Computed values

According to r²SCAN, SiTa3 (I-4) has an elastic tensor component C33 of 390.7 GPa, an elastic tensor component C44 of 88.07 GPa, a Poisson's ratio (Hill) of 0.316, a polycrystalline longitudinal sound velocity of 4.932 km s⁻¹, a transverse sound velocity vt of the polycrystalline aggregate of 2.559 km s⁻¹ and a Debye temperature (elastic) of 332.8 K. At the PBEsol level, Pd2B (I4/mcm) (on the lattice of Co2B) shows an elastic tensor component C33 of 1238 GPa, an elastic tensor component C44 of 147.7 GPa, a Poisson's ratio (Hill) of 0.401, a polycrystalline longitudinal sound velocity of 8.986 km s⁻¹, a transverse sound velocity vt of the polycrystalline aggregate of 3.661 km s⁻¹ and a Debye temperature (elastic) of 607.4 K. At the r²SCAN level, MoNb7 (I4/mmm) shows an elastic tensor component C33 of 266.5 GPa, an elastic tensor component C44 of 6.59 GPa and a Poisson's ratio (Hill) of 0.460. According to HSE06, Re4Ti5W (P4/mmm) (pressure: 4 GPa) has an elastic tensor component C33 of 300.6 GPa, an elastic tensor component C44 of 41.74 GPa, a Poisson's ratio (Hill) of 0.405, a polycrystalline longitudinal sound velocity of 4.921 km s⁻¹, a transverse sound velocity vt of the polycrystalline aggregate of 1.963 km s⁻¹ and a Debye temperature (elastic) of 269.8 K.